- W2Te3Se [P3m1]: optB86b-vdW energy of mixing from WTe2 and WSe2 in the P63/mmc structure 21.08 meV/atom